Computed values

rhombohedral MnFe$_2$Co in R-3m, uniaxial strain ∥ [11-20]: +1% / MEAM (force field) / volume: 11.8 Å3/atom
CuCdZn2O4 in Amm2 / PBE / volume: 14.0 Å3/atom